Simulation summary

I hopping along Si³⁺-Si³⁺-O in amorphous SiO2 with an oxygen vacancy (entry 3: Si-Si 2.32 Å, Si-O-Si 119°); r2SCAN (VASP, relaxed); formation energy relative to the atom in crystalline Si -1.75 eV; migration barrier 2.97 eV
Si diffusion step along Si⁰–Si³⁺–O in SiO₂/Si(110) interface model A (entry 8, d(Si–Si) = 2.34 Å, ∠Si–O–Si = 134°); HSE06 (CP2K, on a learned potential's structure); formation energy relative to the atom in crystalline Si 4.07 eV; energy change in the hop -0.742 eV
Si hopping along Si⁰-C(for Si³⁺)-O at a Si(110)/SiO2 interface, model G (entry 7: Si-Si 2.42 Å, Si-O-Si 128°) at -4.0% strain; PET-MAD (a learned potential); formation energy relative to the atom in crystalline Si 1.69 eV; energy change in the hop -0.878 eV
Ge diffusion step along O-Si⁴⁺-O (site 138, θ(Si-O-Si) = 167°, 132°) in a strained amorphous SiO₂ network (ε = +4.0%) with a VO defect; PET-MAD (a learned potential); formation energy relative to the atom in crystalline Si 2.49 eV; energy change in the hop 0.243 eV
single As hop via Si⁰-Si²⁺-O (Si(001)/SiO₂ interface, model A, entry no. 32, r(Si-Si) = 2.36 Å, θ(Si-O-Si) = 142°, strain ε = +5.0%); PET-MAD (a learned potential); formation energy relative to the atom in crystalline Si 2.92 eV; energy change in the hop -0.603 eV
C moving from one O to the next past their shared Si⁴⁺ in model A of non-crystalline SiO₂ (around site 5, with Si-O-Si angles of 119° and 156°); r2SCAN (CP2K, relaxed, arrangements: 3); formation energy relative to the atom in crystalline Si 3.80 eV; energy change in the hop 0.524 eV
O jump along O–Si(IV)–O in a-SiO₂ (model B, site 50, ∠Si–O–Si = 129° and 134°, ε = -2.1%); PET-MAD (a learned potential); formation energy relative to the atom in crystalline Si 4.32 eV; migration barrier 1.86 eV
P hopping along Si¹⁺-O-Si²⁺ at a Si(110)/SiO2 interface, model C (across 20: Si-O-Si 139°); PET-MAD (a learned potential); formation energy relative to the atom in crystalline Si 2.40 eV; energy change in the hop 0.508 eV
Si²⁺ → O → Si²⁺ hop of Pt in Si(001)/SiO₂ interface model A (across 10, Si–O–Si = 139°); PET-MAD (a learned potential); formation energy relative to the atom in crystalline Si 3.26 eV; migration barrier 0.258 eV
Sb hopping along Si⁴⁺-O-Pb(for Si⁴⁺) in amorphous SiO2, model A (across 14: Si-O-Si 130°); PET-MAD (a learned potential); formation energy relative to the atom in crystalline Si -2.82 eV; energy change in the hop -0.857 eV
Si hopping along C(for Si²⁺)-O-Ge(for Si³⁺) at a Si(111)/SiO2 interface, model A (across 12: Si-O-Si 135°); HSE; formation energy relative to the atom in crystalline Si 0.935 eV; migration barrier 2.75 eV
Ga diffusion along the Si³⁺-Si³⁺-O path at the Si(001)/SiO₂ interface (model B, entry 2, Si-Si bond length 2.26 Å, Si-O-Si bond angle 125°); PET-MAD (a learned potential); formation energy relative to the atom in crystalline Si 0.984 eV; energy change in the hop 1.49 eV
Ne migration along the Si⁰–Si²⁺–O path at the Si(001)/SiO₂ interface (model A, entry 12, Si–Si distance 2.33 Å, Si–O–Si angle 138°); HSE06 (VASP, on relaxed structures); formation energy relative to the atom in crystalline Si -2.72 eV; migration barrier 0.188 eV
elementary bismuth diffusion step along Ge–O–Si⁴⁺ at the interface of SiO₂ with Si(111) (model A, strained by -3.8%, substitutional germanium at a Si³⁺ position, crossing bridge 33 with a Si–O–Si bond angle of 149 degrees); PET-MAD (a learned potential); formation energy relative to the atom in crystalline Si 1.98 eV; energy change in the hop 5.13 eV
elementary diffusion step of sulfur along an O-Si⁴⁺-O linkage in amorphous SiO₂ (structure C, around site 139, Si-O-Si bridging angles 165° and 139°); PET-MAD (a learned potential); formation energy relative to the atom in crystalline Si 2.54 eV; energy change in the hop 0.126 eV
Al diffusion along the Si³⁺-Si³⁺-O path at the Si(001)/SiO₂ interface (model B, entry 2, Si-Si bond length 2.26 Å, Si-O-Si bond angle 125°); PET-MAD (a learned potential); formation energy relative to the atom in crystalline Si 1.46 eV; energy change in the hop -0.671 eV
tellurium hopping along O-Si⁴⁺-O at the -8.0%-strained Si(001)/SiO₂ interface (model A, around site 17, Si-O-Si bond angles of 142° and 165°); PET-MAD (a learned potential); formation energy relative to the atom in crystalline Si 3.66 eV; migration barrier 0 eV
B hopping along Si²⁺-O-Si³⁺ at a Si(001)/SiO2 interface, model B (across 19: Si-O-Si 148°) at -1.2% strain; PET-MAD (a learned potential); formation energy relative to the atom in crystalline Si 2.60 eV; energy change in the hop 0.528 eV
lead diffusion via the Si⁰–Si²⁺–O pathway at a rough SiO₂/Si(001) interface (entry 8: d(Si–Si) = 2.30 Å, ∠Si–O–Si = 132°); PET-MAD (a learned potential); formation energy relative to the atom in crystalline Si 2.02 eV; energy change in the hop -0.391 eV
C hopping along S(for O)-Si⁴⁺-O at a Si(110)/SiO2 interface, model A (around 6: Si-O-Si 128° and 138°) at -0.1% strain; PET-MAD (a learned potential); formation energy relative to the atom in crystalline Si 3.36 eV; energy change in the hop 1.48 eV